Computed values

- monoclinic CuNCO (Cm, no. 8), +2.4% [010] uniaxial strain: r2SCAN (remark: doubtful) hole effective mass (harmonic mean over directions) 4.060 m0
- orthorhombic MgZnS₂ (Pmc2₁, no. 26), -3.6% [010] uniaxial strain: r2SCAN hole effective mass (harmonic mean over directions) 0.667 m0, strain energy Es 6.100 meV atom⁻¹, σ_uniaxial (tensile > 0) -2.486 GPa
- trigonal BaMnOsO₆ (P312, no. 149), ++− spin pattern: HSE06 (remark: doubtful) energy relative to the ferromagnetically initialized state -121.5 meV per Mn atom
- tetragonal ZrFeZn₅ (P4/mmm, no. 123): r2SCAN cell volume per atom 16.1 Å³ per atom